| Formula | Symmetry | System | Method | Remark | Result |
|---|---|---|---|---|---|
| Li$_2$InGaTe$_4$ | I$\bar{4}$, #82 | at 8 GPa | SevenNet-0+D3(BJ) (machine-learned potential) | doubtful: it relaxed to a cell whose proportions differ from the given one's by over 8% | lowest ω$_{opt}$(Γ) (< 0 if imaginary) -26.39 cm-1 |
| rutile-type IrO$_2$ | - | +3.38% shear strain between [100] and [001] | r²SCAN | - | lowest ω$_{opt}$(Γ) (< 0 if imaginary) 178.7 cm-1 |
| LaFe2Ge2 | I4/mmm | +1.6% uniaxial strain along [100], other dimensions held | MACE-MPA-0 (machine-learned potential) | - | lowest ω$_{opt}$(Γ) (< 0 if imaginary) 78.96 cm-1 |
| CdCo$_3$O$_4$ | P$\bar{4}$m2, #115 | - | PET-OMat-S (machine-learned potential) | not the ground state | lowest ω$_{opt}$(Γ) (< 0 if imaginary) 66.63 cm-1 |
| Y$_2$ScRh$_3$Ni$_3$In$_3$ | Imm2, #44 | +0.5% biaxial strain in the (010) plane | GGA-PBEsol | - | lowest ω$_{opt}$(Γ) (< 0 if imaginary) 55.04 cm-1 |
| Sn$_2$GeSi | C2, #5 | - | PET-MAD-S 1.6 (machine-learned potential) | - | lowest ω$_{opt}$(Γ) (< 0 if imaginary) 59.93 cm-1 |
| Sr$_3$Al$_2$O$_6$ | I4/mmm, #139 | - | r²SCAN | - | lowest ω$_{opt}$(Γ) (< 0 if imaginary) 95.04 cm-1; average lattice thermal conductivity at 300 K 8.828 W/(m K); basal-plane (⊥ c) lattice thermal conductivity at T = 300 K 10.06 W/(m K); c-axis lattice thermal conductivity at 300 K 6.372 W/(m K); Tr(κ$_L$)/3 at 300 K with zero isotopic mass variance 8.858 W/(m K) |
| La3In2 | Immm | -3.6% biaxial strain in the (010) plane | GGA-PBEsol | - | lowest ω$_{opt}$(Γ) (< 0 if imaginary) -43.44 cm-1 |